{"formula": "adlayer of dmbd on Ru(10-15)", "case": "1.35 nm² cell, dmbd: 2,3-dimethylbutadiene", "xc": "r2SCAN+rVV10//rev-vdW-DF2", "remark": "not checked against measurements", "mean adsorption energy (per adsorbate, negative for favorable adsorption) at a surface density of 0.7 nm⁻² [eV]": -3.59, "mean adsorption energy (per adsorbate, negative for favorable adsorption) at a surface density of 1.5 nm⁻² [eV]": -3.44, "mean adsorption energy (per adsorbate, negative for favorable adsorption) at a surface density of 2.2 nm⁻² [eV]": -2.96, "mean adsorption energy (per adsorbate, negative for favorable adsorption) at a surface density of 3.0 nm⁻² [eV]": -2.66}
{"formula": "ethylbenzene-covered Mo(111)", "case": "1.2 nm² cell, PhEt: ethylbenzene", "xc": "optB88-vdW//rev-vdW-DF2", "remark": "not checked against measurements", "mean adsorption energy (per adsorbate, negative for favorable adsorption) at a surface density of 0.8 nm⁻² [eV]": -1.90, "mean adsorption energy (per adsorbate, negative for favorable adsorption) at a surface density of 1.7 nm⁻² [eV]": -1.80, "mean adsorption energy (per adsorbate, negative for favorable adsorption) at a surface density of 2.5 nm⁻² [eV]": -1.75, "mean adsorption energy (per adsorbate, negative for favorable adsorption) at a surface density of 3.3 nm⁻² [eV]": -1.27}
{"formula": "N(CH3)3(ads) on Rh(111)", "case": "1.01 nm² surface supercell", "xc": "r2SCAN+rVV10//rev-vdW-DF2", "remark": "at best metastable in rev-vdW-DF2; the slab's lower magnetic state isn't used", "mean adsorption energy (per adsorbate, negative for favorable adsorption) at a surface density of 4.0 nm⁻² [eV]": -0.94}